DFT results

Calculations on L12 PtCu₃ (under 3 GPa pressure) with PET-OMAD-S (machine-learned potential) yield an incompressibility of 192 GPa.